{"formula": "amorphous ternary oxide containing gallium and zinc in a mole ratio of 1 to 1", "case": "Ga atom (bonded to 4 O; 3.83 Å from the defect) at an O vacancy holding one H (charge +1; as H on metal; the missing O was bonded to 1 Ga and 3 Zn; nearest metals Zn at 1.9 Å, Zn at 1.9 Å, Ga at 2.0 Å, Zn at 2.4 Å and Zn at 3.7 Å)", "xc": "r²SCAN", "remark": "not checked against measurements; a learned potential made the glass; without the cell's charged background, about 0.2 eV higher per unit of positive charge; with the core hole its sign may differ", "initial-state Ga 1s binding-energy shift (relative to its element's mean in the defect-free film) [eV]": -0.06, "initial-state Ga 1s binding-energy shift (relative to the same atom without the defect) [eV]": 0.22}
{"formula": "amorphous In-Ga-Zn oxide (In:Ga:Zn = 3:2:1)", "case": "Ga atom (bonded to 5 O; 3.84 Å from the defect) at interstitial H (charge -1; as H on metal; nearest metals In at 1.8 Å, Ga at 2.0 Å, Zn at 2.0 Å, Ga at 2.8 Å and Ga at 3.1 Å)", "xc": "r²SCAN", "remark": "not checked against measurements; a learned potential made the glass; usually not the lowest form at this charge; without the cell's charged background, about 0.2 eV higher per unit of positive charge; with the core hole its sign may differ", "initial-state Ga 1s binding-energy shift (relative to its element's mean in the defect-free film) [eV]": 0.07, "initial-state Ga 1s binding-energy shift (relative to the same atom without the defect) [eV]": 0.08}
{"formula": "amorphous InGaZnO4 (cooled at 3 K/ps)", "case": "Ga atom (bonded to 4 O; 3.78 Å from the defect) at an O vacancy holding one H (charge -1; as H on metal; the missing O was bonded to 1 In, 1 Ga and 1 Zn; nearest metals Ga at 1.6 Å, In at 1.9 Å, Zn at 1.9 Å, Ga at 3.2 Å and In at 3.5 Å)", "xc": "r²SCAN", "remark": "not checked against measurements; a learned potential made the glass; metals trap two of the electrons, and in HSE06 such forms are almost never as stable as charge +1; includes a lasting rearrangement of the glass; without the cell's charged background, about 0.2 eV higher per unit of positive charge; with the core hole its sign may differ", "initial-state Ga 1s binding-energy shift (relative to its element's mean in the defect-free film) [eV]": 0.20, "initial-state Ga 1s binding-energy shift (relative to the same atom without the defect) [eV]": -0.01}
{"formula": "amorphous oxide with a metal composition of In:Ga:Zn = 2:3:1", "case": "Ga atom (bonded to 5 O; to 6 O without the defect; 2.51 Å from the defect) at an O vacancy holding two H (charge +2; as one H on metal and a hydroxyl; the missing O was bonded to 1 In and 2 Ga; nearest metals Ga at 1.9 Å, In at 2.1 Å, Ga at 2.5 Å, In at 3.1 Å and Ga at 3.5 Å)", "xc": "r²SCAN", "remark": "not checked against measurements; a learned potential made the glass; without the cell's charged background, about 0.2 eV higher per unit of positive charge; with the core hole its sign may differ", "initial-state Ga 1s binding-energy shift (relative to its element's mean in the defect-free film) [eV]": 0.50, "initial-state Ga 1s binding-energy shift (relative to the same atom without the defect) [eV]": 0.63}
{"formula": "amorphous Ga-Zn oxide (Ga:Zn = 5:1)", "case": "Ga atom (bonded to 5 O; to 6 O without the defect; 3.48 Å from the defect) at an O vacancy (charge +2; the missing O was bonded to 3 Ga; nearest metals Ga at 2.0 Å, Ga at 2.1 Å, Ga at 2.7 Å, Ga at 2.7 Å and Zn at 3.2 Å)", "xc": "r²SCAN", "remark": "not checked against measurements; a learned potential made the glass; without the cell's charged background, about 0.2 eV higher per unit of positive charge; with the core hole its sign may differ", "initial-state Ga 1s binding-energy shift (relative to its element's mean in the defect-free film) [eV]": 0.32, "initial-state Ga 1s binding-energy shift (relative to the same atom without the defect) [eV]": 0.09}
{"formula": "amorphous In-Ga oxide (In:Ga = 2:1)", "case": "Ga atom (bonded to 4 O; 3.99 Å from the defect) at an O vacancy (charge 0; the missing O was bonded to 1 In and 2 Ga; nearest metals Ga at 1.5 Å, In at 2.1 Å, Ga at 2.1 Å, In at 3.0 Å and In at 3.5 Å)", "xc": "r²SCAN", "remark": "not checked against measurements; a learned potential made the glass; with the core hole its sign may differ", "initial-state Ga 1s binding-energy shift (relative to its element's mean in the defect-free film) [eV]": 0.45, "initial-state Ga 1s binding-energy shift (relative to the same atom without the defect) [eV]": 0.01}
{"formula": "amorphous ternary oxide containing indium and gallium in a mole ratio of 1 to 5", "case": "Ga atom (bonded to 4 O; 3.10 Å from the defect) at an O vacancy (charge +2; the missing O was bonded to 2 In and 2 Ga; nearest metals Ga at 1.7 Å, Ga at 2.2 Å, In at 2.5 Å, In at 2.9 Å and Ga at 3.1 Å)", "xc": "r²SCAN", "remark": "not checked against measurements; a learned potential made the glass; includes a lasting rearrangement of the glass; without the cell's charged background, about 0.2 eV higher per unit of positive charge; with the core hole its sign may differ", "initial-state Ga 1s binding-energy shift (relative to its element's mean in the defect-free film) [eV]": 0.27, "initial-state Ga 1s binding-energy shift (relative to the same atom without the defect) [eV]": 0.20}
{"formula": "amorphous oxide with a metal composition of In:Ga:Zn = 1:2:1", "case": "Ga atom (bonded to 4 O; 2.77 Å from the defect) at interstitial H (charge +1; as a hydroxyl; nearest metals Ga at 2.4 Å, Ga at 2.8 Å, Ga at 2.8 Å, Zn at 2.8 Å and Ga at 2.9 Å)", "xc": "r²SCAN", "remark": "not checked against measurements; a learned potential made the glass; includes a lasting rearrangement of the glass; without the cell's charged background, about 0.2 eV higher per unit of positive charge; with the core hole its sign may differ", "initial-state Ga 1s binding-energy shift (relative to its element's mean in the defect-free film) [eV]": 0.05, "initial-state Ga 1s binding-energy shift (relative to the same atom without the defect) [eV]": 0.15}